near-interfacial V_O in an amorphous HfO₂/SiO₂ bilayer, both layers amorphous, depth in a-SiO₂ = 0.8 Å, relative to interface 1; hybrid DFT (HSE06) (remark: one site in one model; one charge is only metastable; a lower state of another sort isn't counted; this method missed its lab check); transition level above valence band of amorphous HfO2 (0/-2): 5.71 eV